DFT results

[HSE06] Ra2BiNbO6 (R-3): theoretical band gap = 3.4 eV
[r2SCAN+rVV10] orthorhombic RhTiAs (Pnma): theoretical band gap = 0.0 eV